Calculated properties

A (010) slab of orthorhombic intermetallic Sm2Ir3Ga9 (space group Cmcm, no. 63) was studied in DFT-r2SCAN, where its surface energy equals 1.38 J/m².
A (103) slab of orthorhombic Ni2Co3O8 (nickel cobalt oxide) (space group Imm2, no. 44) was studied in DFT-r2SCAN (remark: may be polar), where its surface energy equals 1.42 J/m².